Calculated properties

compound	system	functional	remark	quadrupole coupling C_Q of ⁶⁷Zn [MHz]
amorphous InGaZnO4 of low density (5.24 g/cm³)	Zn atom (bonded to 4 O; 3.19 Å from the defect) at an O vacancy holding two H (charge +2; as one H on metal and a hydroxyl; the missing O was bonded to 2 Ga and 2 Zn; nearest metals Ga at 1.8 Å, Ga at 1.9 Å, Zn at 2.6 Å, Zn at 3.4 Å and Zn at 3.6 Å)	LAK on r2SCAN geometries	such values missed their lab check; a learned potential made the glass; includes a lasting rearrangement of the glass; the sign means little, as η is near 1	-33.1
amorphous Ga-Zn oxide (Ga:Zn = 1:5)	Zn atom (bonded to 3 O; to 4 O without the defect; 3.56 Å from the defect) at an O vacancy holding one H (charge +1; as H on metal; the missing O was bonded to 4 Zn; nearest metals Zn at 1.7 Å, Zn at 2.1 Å, Zn at 2.8 Å, Zn at 3.2 Å and Zn at 3.6 Å)	HSE06 on r2SCAN geometries	such values missed their lab check; a learned potential made the glass; includes a lasting rearrangement of the glass	48.6